First-principles data

At the r2SCAN+rVV10 level, Hf0.5Zr0.5O2 (polar orthorhombic Pca2₁) doped with Zn on 9.38% of the cation sublattice and charge-balanced by vacancies on 4.69% of O sites (zero external stress, one Zr15Hf14Zn3O61 SQS supercell, one domain, index 1 for the long axis and 3 for the polar axis, pointing along P relative to fluorite) (remark: linear only in small strains) shows a clamped-ion piezoelectric constant e33 of 0.53 C/m², an internal-strain part of the piezoelectric constant e33 of -1.27 C/m² and a clamped-ion elastic constant C33 of 424 GPa.
According to transition-state theory on r2SCAN+rVV10, the reaction O-H* + HfCp2Me2 → O-Hf(C5H5)2Me* + CH4 (HfCp2Me2 = bis(cyclopentadienyl)dimethylhafnium) at a full inhibitor layer of butanethiol (bound by BuSH + OH* → C4H9S* + H2O; 3.3 per nm²) on amorphous HfO2 with 6.7 OH per nm² (1.19 nm² cell, gas at 10 Pa) (remark: not checked against measurements; a spectator ligand has slipped on or left its metal; a surface atom is drawn up, over an unknown barrier; an unconfirmed saddle; one patch of a glass that a learned potential made; with estimated vibrations) has a log10 of the prefactor of the reaction from the adsorbed state in s⁻¹ (250 °C) of 11.3 and a log10 of the rate constant of the reaction from the adsorbed state in s⁻¹ (250 °C) of -11.2.
At the B3LYP-D4/C-PCM with no outer waters level, [ZrF(OH)(H2O)6]²⁺(aq) (trigonal dodecahedral, S = 0) shows a bond length from Zr to F of 1.977 Å, a bond length from Zr to hydroxide of 1.986 Å, a shortest bond length from Zr to water of 2.285 Å and a longest bond length from Zr to water of 2.396 Å.
At the ωB97M-V//ωB97X-D3(BJ) level, gaseous B(SiH3)2 (name: bis(silyl)boron) shows a B 2p share of the orbital emptied by vertical ionization of 75 %, a H 1s share of the orbital emptied by vertical ionization of 15 %, a share of the orbital emptied by vertical ionization that lies outside the free atoms' occupied shells of 10 % and a root-mean-square radius of the orbital emptied by vertical ionization of 1.7 Å.
At the r2SCAN+rVV10//rev-vdW-DF2 level, the reaction cyclo[CCH2CH2CH(O)CHCH2CH2CH]* + O* → cyclo[CCH(O)CH2CH2CCHCH2CH2]* + OH* on Ru(0001) (remark: not checked against measurements) shows a reaction energy (each species adsorbed separately) of 0.65 eV.
According to scalar-relativistic ωB97M-V, the isolated neutral C–Cu diatomic system (lowest-energy electronic solution found, vs. two non-interacting atoms) (remark: not checked against measurements) has an interaction energy (1.5 Å apart) of -1.206 eV.
At the r2SCAN+rVV10//rev-vdW-DF2 level, AlH3* on Mo(110) (remark: the same calculation in rev-vdW-DF2 missed its lab check on binding energies; some starts fell apart, so it may be short-lived) shows a harmonic free energy of adsorption at 10 Pa (200 °C) of -2.34 eV, a harmonic free energy of adsorption at 10 Pa (300 °C) of -2.10 eV and a harmonic free energy of adsorption at 10 Pa (400 °C) of -1.86 eV.
According to PBEsol on HSE06 geometries, Sb on N's site in β-Si3N4 (P63/m) (charge -3, spin 1/2, on the N site with 3 Si at a mean 1.74 Å, about C1 symmetry, nucleus: N with 3 Si at 1.71 to 1.82 Å, 4.61 Å from the atom with the most spin) (remark: this charge is never the stable one) has an isotropic ¹⁴N hyperfine coupling a of 10.4 MHz, an axial ¹⁴N hyperfine coupling b (A∥ = a + 2b) of 1.03 MHz, a quadrupole coupling eQVzz/h of ¹⁴N of -2.14 MHz and a net spin on the atom (in its Voronoi cell) of 0.027 electrons.
According to ωB97M-V without VV10//ωB97X-D3(BJ), gaseous InMeBr2 (name: dibromo(methyl)indium) has a dipole moment of 3.21 D.
At the PBEsol (partly with r2SCAN force constants) + T-matrix and Boltzmann transport level, sodium substituting for zinc (Na_{Zn}) in rhombohedral IGZO (No. 160) (ordered approximant, 1e20 defects/cc, each with charge -1, excl. free-carrier scattering, directional avg.) (remark: the same calculation in r2SCAN missed its lab check on dopants that give free carriers; the defect's scattering is probably a little low; the change in the bonds probably reaches beyond the atoms calculated; the real, disordered material conducts heat much less well) shows a lattice thermal conductivity at 300 K (free paths limited by boundaries to 20 nm) of 5.13 W/(m K), a lattice thermal conductivity at 300 K (free paths limited by boundaries to 100 nm) of 8.99 W/(m K) and a lattice thermal conductivity at 300 K (free paths limited by boundaries to 1000 nm) of 15.2 W/(m K).
At the ωB97X-D3(BJ) level, gaseous SnCl3(NEtMe)⁺ (doublet, cation of: trichloro(ethylmethylamido)tin) (remark: the ion is at best metastable) shows a Hirshfeld charge on the Sn atom of 0.65 e, a Hirshfeld charge on each Cl atom of -0.07 e, a Hirshfeld charge on the ethylmethylamido ligand of 0.55 e, a Hirshfeld spin population on the Sn atom of 0.03, a Hirshfeld spin population on each Cl atom of 0.01 and a Hirshfeld spin population on the ethylmethylamido ligand of 0.97.
According to r2SCAN, phosphorus substituting for gallium (P_{Ga}) in zinc-blende gallium monoarsenide (No. 216) (charge +2, atom: As with 1 P at 2.38 Å and 3 Ga at 2.53 Å, 2.4 Å from the defect) has a Bader charge of As (ground state) of -0.37 e and a change in the Bader charge of As (from the perfect crystal) of 0.30 e.